Simulation summary

La2PdCuGe2 (P-6m2, No. 187), under 1.5 GPa pressure
functional: MACE-MPA-0 (machine-learned potential)
V/N: 22.7 Å3/atom